{"compound": "NiBaGe", "space_group": "#129", "method": "DFT-LDA", "remark": "doubtful: it includes the strain energy of another functional's geometry", "formation energy [eV per atom]": -0.50}
{"compound": "Ca2SbH", "space_group": "P4/nmm", "method": "GGA-PBEsol", "lattice constant a [Å]": 4.537, "lattice constant c [Å]": 8.556, "density [g/cm³]": 3.827, "mean distance to the nearest neighbour [Å]": 2.507}
{"compound": "Bi₃Sc₄SbSe₄", "space_group": "#107", "method": "N12", "formation energy [eV per atom]": -0.98}
{"compound": "BeZn2CdSeTe3", "space_group": "Pm", "method": "r²SCAN", "computed band gap [eV]": 1.32}
{"compound": "Pd₃Sr₂Ge", "space_group": "#166", "method": "optB88-vdW", "density of states within about 0.2 eV of the Fermi level [states/eV per atom]": 0.430}
{"compound": "LaScSb", "space_group": "I4/mmm", "method": "PET-OMAD-S (machine-learned potential)", "volume [Å³ per atom]": 27.8}
{"compound": "MoV₄Zr", "space_group": "#216", "method": "HSE", "density of states within about 0.2 eV of the Fermi level [states/eV per atom]": 1.007}
{"compound": "AuScC₂", "space_group": "#38", "method": "TM", "computed band gap [eV]": 0.00}
{"compound": "InZnPtBa", "space_group": "#160", "system": "under uniaxial strain of -0.75% in the [0001] direction", "method": "HSE", "density of states within about 0.2 eV of the Fermi level [states/eV per atom]": 0.452, "mean Fermi velocity [10⁵ m/s]": 5.395}
{"compound": "antiperovskite AlGd₃C", "system": "-3.6% biaxial (001) strain at constant perpendicular cell length", "method": "GGA-PBEsol", "density of states within about 0.2 eV of the Fermi level [states/eV per atom]": 0.518, "spin polarisation near the Fermi level [%]": -15.57, "largest spin moment on one atom [μB]": 6.929, "energy relative to the unstrained cell [meV/atom]": 38.10, "mean in-plane stress, positive in tension [GPa]": -7.892}
{"compound": "titanium aluminide (TiAl)", "space_group": "#62", "method": "HSE", "density of states within about 0.2 eV of the Fermi level [states/eV per atom]": 0.340}
{"compound": "MoCr8", "space_group": "I4/mmm", "method": "GGA-PBEsol", "computed band gap [eV]": 0.00}
{"compound": "ordered Cs₀.₅Rb₀.₅KS", "space_group": "#99", "method": "DFT-LDA", "volume [Å³ per atom]": 31.6}
{"compound": "CsKNaAu3Bi2", "space_group": "R3m", "method": "GGA-PBEsol", "longitudinal speed of sound in a polycrystal [km/s]": 2.076, "transverse speed of sound in a polycrystal [km/s]": 1.141, "elastic Debye temperature [K]": 121.9}
{"compound": "Zn₃CaSe₄", "space_group": "#6", "method": "DSH", "computed smallest direct gap [eV]": 2.999}
{"compound": "scheelite-type HfSiO4", "space_group": "I41/a", "system": "+2.4% biaxial strain in the (110) plane, other dimensions held", "method": "r²SCAN", "lowest optical phonon at the zone centre (negative if imaginary) [cm⁻¹]": 130.9, "mean electronic relative permittivity": 4.045, "long-wavelength refractive index (mean over directions)": 2.011, "lab value": "unstrained HfSiO4 (phase not stated): electronic permittivity = 3.8"}